KCrO₃F (P1, no. 1)
functional: r2SCAN shifted to the HSE06 gap
principal refractive index at 589 nm (51° from b): 1.75
RI at 589 nm (vibration direction 20° from a): 1.87
index of refraction at 589 nm for light polarized 23° from the c-axis: 1.97

C₁₃H₇Cl₂FO₂ (P2₁, no. 4)
functional: r2SCAN+rVV10 shifted to the HSE06 gap
refractive index along the b axis at 589 nm: 1.66
index of refraction at 589 nm for light polarized 39° from the c-axis: 1.84
RI at 589 nm (vibration direction 25° from a): 2.09

TlPbBiCl₆ (P-31c, no. 163)
functional: r2SCAN shifted to the HSE06 gap + spin-orbit coupling
ordinary-ray index of refraction at a wavelength of 589 nm: 2.16
refractive index n in the crystallographic c direction at λ = 589 nm: 2.13

KCl₂ (C2/m, no. 12)
functional: r2SCAN+rVV10 shifted to the HSE06 gap
index of refraction at 589 nm for light polarized 25° from the c-axis: 1.52
refractive index along the b axis at 589 nm: 1.53
RI at 589 nm (vibration direction 20° from a): 2.48

CaSc₂Te₄ (Imma, no. 74)
functional: r2SCAN shifted to the HSE06 gap + spin-orbit coupling
refractive index n along [100] at λ = 589 nm: 3.77
refractive index along the b axis at 589 nm: 3.57
refractive index n in the crystallographic c direction at λ = 589 nm: 3.90

K₃TlF₄ (I4/mmm, no. 139)
functional: r2SCAN shifted to the HSE06 gap
ordinary-ray index of refraction at a wavelength of 589 nm: 1.62
refractive index n in the crystallographic c direction at λ = 589 nm: 1.60

BiSc(BO3)2 (R-3)
functional: r2SCAN shifted to the HSE06 gap
ordinary-ray index of refraction at a wavelength of 589 nm: 2.05
refractive index n in the crystallographic c direction at λ = 589 nm: 1.98

Ba₂Ti₅O₉ (Pmm2, no. 25)
functional: r2SCAN+U shifted to the HSE06 gap
refractive index n along [100] at λ = 589 nm: 2.15
refractive index along the b axis at 589 nm: 1.55
refractive index n in the crystallographic c direction at λ = 589 nm: 2.42

TlPuO₃(SeO₃) (P1, no. 1)
functional: r2SCAN shifted to the HSE06 gap
RI at 589 nm (vibration direction 39° from a): 1.98
index of refraction at 589 nm for light polarized 23° from the c-axis: 2.16
principal refractive index at 589 nm (44° from b): 2.52

Cs₂TbHoS₄ (P-3m1, no. 164)
functional: r2SCAN+rVV10 shifted to the HSE06 gap
ordinary-ray index of refraction at a wavelength of 589 nm: 2.30
refractive index n in the crystallographic c direction at λ = 589 nm: 2.23

RbLaPo₂ (R-3m, no. 166)
functional: r2SCAN shifted to the HSE06 gap + spin-orbit coupling
ordinary-ray index of refraction at a wavelength of 589 nm: 3.74
refractive index n in the crystallographic c direction at λ = 589 nm: 3.01

CaAg₆F₈ (R-3, no. 148)
functional: r2SCAN shifted to the HSE06 gap
ordinary-ray index of refraction at a wavelength of 589 nm: 1.87
refractive index n in the crystallographic c direction at λ = 589 nm: 1.88

K3ScV2O8 (P-3m1)
functional: r2SCAN shifted to the HSE06 gap
ordinary-ray index of refraction at a wavelength of 589 nm: 1.89
refractive index n in the crystallographic c direction at λ = 589 nm: 1.96

PdSe₂ (P2₁/c, no. 14)
functional: r2SCAN+rVV10 shifted to the HSE06 gap
RI at 589 nm (vibration direction 4° from a): 3.82
refractive index at 589 nm for light polarized nearly perpendicular to the ab plane: 5.00
refractive index along the b axis at 589 nm: 5.18

Ag₂OsCl₄F₂ (C2/m, no. 12)
functional: r2SCAN+rVV10 shifted to the HSE06 gap
index of refraction at 589 nm for light polarized 22° from the c-axis: 1.87
RI at 589 nm (vibration direction 30° from a): 2.12
refractive index along the b axis at 589 nm: 2.30

PbIn₂SnCl₆ (R3, no. 146)
functional: r2SCAN+rVV10 shifted to the HSE06 gap
ordinary-ray index of refraction at a wavelength of 589 nm: 2.26
refractive index n in the crystallographic c direction at λ = 589 nm: 2.43

K3AgH4 (Imm2)
functional: r2SCAN shifted to the HSE06 gap
refractive index n along [100] at λ = 589 nm: 2.00
refractive index along the b axis at 589 nm: 1.92
refractive index n in the crystallographic c direction at λ = 589 nm: 1.98

C₇H₄CuNS₂ (I-4, no. 82)
functional: r2SCAN+rVV10 shifted to the HSE06 gap
ordinary-ray index of refraction at a wavelength of 589 nm: 2.04
refractive index n in the crystallographic c direction at λ = 589 nm: 2.28

NiPtO₃ (R-3, no. 148)
functional: r2SCAN+U shifted to the HSE06 gap
ordinary-ray index of refraction at a wavelength of 589 nm: 2.68
refractive index n in the crystallographic c direction at λ = 589 nm: 2.63

Na₃CeNp₂S₆ (C2/m, no. 12)
functional: r2SCAN shifted to the HSE06 gap
n(589 nm, E ⊥ ab): 2.22
principal refractive index at 589 nm (31° from b): 2.79
RI at 589 nm (vibration direction 31° from a): 2.86

C2H8NCl (P21/m)
functional: r2SCAN+rVV10 shifted to the HSE06 gap
index of refraction at 589 nm for light polarized 41° from the c-axis: 1.59
RI at 589 nm (vibration direction 43° from a): 1.63
refractive index along the b axis at 589 nm: 1.64

PbN2Cl2 (C2/m)
functional: r2SCAN shifted to the HSE06 gap + spin-orbit coupling
index of refraction at 589 nm for light polarized 21° from the c-axis: 1.81
refractive index along the b axis at 589 nm: 1.91
RI at 589 nm (vibration direction 12° from a): 1.94

BaPdO2 (Cmcm)
functional: r2SCAN shifted to the HSE06 gap
refractive index n along [100] at λ = 589 nm: 2.25
refractive index along the b axis at 589 nm: 2.12
refractive index n in the crystallographic c direction at λ = 589 nm: 2.49

Ba₂CaWO₆ (I4/m, no. 87)
functional: r2SCAN shifted to the HSE06 gap
ordinary-ray index of refraction at a wavelength of 589 nm: 2.10
refractive index n in the crystallographic c direction at λ = 589 nm: 2.11

Tl₂PuI₄Br₂ (C2/m, no. 12)
functional: r2SCAN+rVV10 shifted to the HSE06 gap
RI at 589 nm (vibration direction 13° from a): 2.28
refractive index along the b axis at 589 nm: 2.31
index of refraction at 589 nm for light polarized 25° from the c-axis: 2.56

ZnV₃(P₂O₇)₂ (P2₁/c, no. 14)
functional: r2SCAN+U shifted to the HSE06 gap
refractive index at 589 nm for light polarized nearly perpendicular to the ab plane: 1.78
RI at 589 nm (vibration direction 6° from a): 1.81
refractive index along the b axis at 589 nm: 1.82

Na₂LiZnBr₅ (Cmc2₁, no. 36)
functional: r2SCAN+rVV10 shifted to the HSE06 gap
refractive index n along [100] at λ = 589 nm: 1.83
refractive index along the b axis at 589 nm: 1.83
refractive index n in the crystallographic c direction at λ = 589 nm: 1.85

SrAg2SiF8 (P2/m)
functional: r2SCAN shifted to the HSE06 gap
index of refraction at 589 nm for light polarized 24° from the c-axis: 1.51
RI at 589 nm (vibration direction 29° from a): 1.53
refractive index along the b axis at 589 nm: 1.53

VSiO₃ (C2/c, no. 15)
functional: r2SCAN+U shifted to the HSE06 gap
refractive index n along [100] at λ = 589 nm: 1.80
refractive index along the b axis at 589 nm: 1.85
n(589 nm, E ⊥ ab): 1.89

HgMn₅Br₁₂ (C2/m, no. 12)
functional: r2SCAN+U+rVV10 shifted to the HSE06 gap
n(589 nm, E ⊥ ab): 2.02
refractive index n along [100] at λ = 589 nm: 2.07
refractive index along the b axis at 589 nm: 2.07

Cu2ZnSnSeS3 (P1)
functional: r2SCAN shifted to the HSE06 gap
index of refraction at 589 nm for light polarized 25° from the c-axis: 3.26
RI at 589 nm (vibration direction 45° from a): 3.33
principal refractive index at 589 nm (45° from b): 3.38

Sr₄AsBr₅ (C2/m, no. 12)
functional: r2SCAN+rVV10 shifted to the HSE06 gap
refractive index at 589 nm for light polarized nearly perpendicular to the ab plane: 2.00
RI at 589 nm (vibration direction 4° from a): 2.04
refractive index along the b axis at 589 nm: 2.09